We ran r²SCAN on Zn2TbPN4 (No. 121) and found that its electron density of states mass is 0.32 m_e, its effective density of conduction states at 300 K is 4.5e+18 per cm³, its distance to the next conduction band is 1.24 eV, its hole mass is 0.76 m_e, its hole density of states mass is 1.2 m_e and its effective density of valence states at 300 K is 3.2e+19 per cm³.